Compound	Space group	Case	Method	Remark	Result
an adlayer of SiF on Si-terminated HfSi(210) (axes b < c < a)	-	1.07 nm² cell	rev-vdW-DF2	at best metastable in rev-vdW-DF2	work function of the adsorbate-covered surface at 0.9 per nm² 4.63 eV; average net Bader charge on each adsorbate at 0.9 nm^-2 -0.51 e
coherently strained Pt on Ag(110)	-	2 ML	r2SCAN+rVV10	two layers have merged into one denser, buckled layer	electronic work function (EWF) 5.73 eV; shortest adlayer–Ag(substrate) interatomic distance, first adlayer 2.80 Å; Bader charge q per atom, first atomic layer -0.14 e; unsigned Hirshfeld spin moment per atom in the outermost layer 0.00 Bohr magnetons; d-band centre of the outermost atomic layer, referenced to the Fermi energy -2.50 eV
adlayer of MoCp on Si-terminated Mo3Si(110)	-	simulation cell of 2.03 nm² in the surface plane	rev-vdW-DF2	lies above a mixture of thinner and denser layers in rev-vdW-DF2	work function of the adsorbate-covered surface at 2.5 per nm² 3.86 eV; average net Bader charge on each adsorbate at 2.5 nm^-2 0.18 e
H adatom overlayer on Al/Ru-terminated RuAl(110)	-	simulation cell of 1.01 nm² in the surface plane	rev-vdW-DF2	-	work function of the adsorbate-covered surface at 9.9 per nm² 5.05 eV; average net Bader charge on each adsorbate at 9.9 nm^-2 -0.37 e; work function of the adsorbate-covered surface at 11.8 per nm² 5.05 eV; average net Bader charge on each adsorbate at 11.8 nm^-2 -0.36 e; work function of the adsorbate-covered surface at 13.8 per nm² 5.07 eV; average net Bader charge on each adsorbate at 13.8 nm^-2 -0.36 e
initially bare Ag(111), after adsorbing 3.5 I per nm²	-	0.86 nm² cell	rev-vdW-DF2//r2SCAN+rVV10	r2SCAN+rVV10 missed its lab check on level shifts	electronic work function 5.04 eV; work function shift with respect to the unmodified surface 0.30 eV
surface-bound CH₃ on the Si-terminated (112) plane of tetragonal-phase WSi₂	-	simulation cell of 1.24 nm² in the surface plane	rev-vdW-DF2	the surface itself rearranges; at best metastable in rev-vdW-DF2	work function of the adsorbate-covered surface at 11.3 per nm² 3.83 eV; average net Bader charge on each adsorbate at 11.3 nm^-2 -0.65 e
Zr single atom + V_S(top) in free-standing 1H-TaS₂ monolayer	-	adsorption from the upper side, 47 sheet atoms per supercell	rev-vdW-DF2	-	adatom-side work function 5.27 eV
bare Cu(111) surface	-	inhibitor layer of benzenethiol (bound by PhSH → C6H5S* + ½ H2), A = 1.48 nm², θ = 0.7 molecules nm⁻²	r2SCAN+rVV10	-	vacuum level relative to the Fermi level, E_vac − E_F 4.39 eV
an adlayer of NH2 on Si-terminated PtSi(011) (axes b < a < c)	-	1.58 nm² cell	rev-vdW-DF2	lies above a mixture of thinner and denser layers in rev-vdW-DF2	work function of the adsorbate-covered surface at 5.7 per nm² 3.58 eV; average net Bader charge on each adsorbate at 5.7 nm^-2 -0.73 e; work function of the adsorbate-covered surface at 6.3 per nm² 3.45 eV; average net Bader charge on each adsorbate at 6.3 nm^-2 -0.72 e
pseudomorphic Rh on single-layer WS₂	-	1 ML	r2SCAN+rVV10	-	electronic work function (EWF) 5.14 eV; shortest adlayer–S(substrate) interatomic distance, first adlayer 2.25 Å; Bader charge q per atom, first atomic layer 0.08 e; unsigned Hirshfeld spin moment per atom in the outermost layer 0.39 Bohr magnetons; d-band centre of the outermost atomic layer, referenced to the Fermi energy -1.94 eV
NH₂ adlayer on the Si-terminated TaSi₂ (101̄2) facet	-	simulation cell of 1.53 nm² in the surface plane	rev-vdW-DF2	the surface itself rearranges	work function of the adsorbate-covered surface at 11.8 per nm² 2.23 eV; average net Bader charge on each adsorbate at 11.8 nm^-2 -0.76 e; work function of the adsorbate-covered surface at 15.7 per nm² 2.12 eV; average net Bader charge on each adsorbate at 15.7 nm^-2 -0.78 e
CoSi₂	Fm3̄m	unsupported 1.23-nm-thick nanosheet with (111) faces, made, 12 atomic layers thick, terminated on each side by Si 0.77 Å above the next Co plane before relaxation, ordered top-side H adsorption at 8.2×10¹⁴ atoms/cm²	r2SCAN	this method missed its lab check on elements' work functions	WF (avg. of top and bottom faces) 4.70 eV
IrAl	Pm3̄m	unsupported 1.48-nm-thick nanosheet with (110) faces, made, 7 ML thick	r2SCAN	this method missed its lab check on elements' work functions	workfunction ϕ 5.11 eV
CuAl₂	I4/mcm	free-standing [100] NW (diameter 0.6 nm), Al₈Cu₄ per period, 12 atoms in total	r2SCAN	this method missed its lab check on elements' work functions; partly reconstructed from the ideal cut	workfunction ϕ 4.18 eV
RhAl	Pm-3m	free-standing 2.95 nm thick (110) film, 14 atomic layers	r2SCAN	this method missed its lab check on elements' work functions	workfunction ϕ 4.94 eV
SiH adsorbate layer on the Si termination of hexagonal MoSi₂(101̄1)	-	simulation cell of 1.07 nm² in the surface plane	rev-vdW-DF2	-	work function of the adsorbate-covered surface at 13.1 per nm² 4.21 eV; average net Bader charge on each adsorbate at 13.1 nm^-2 -0.01 e; work function of the adsorbate-covered surface at 14.1 per nm² 4.24 eV; average net Bader charge on each adsorbate at 14.1 nm^-2 -0.01 e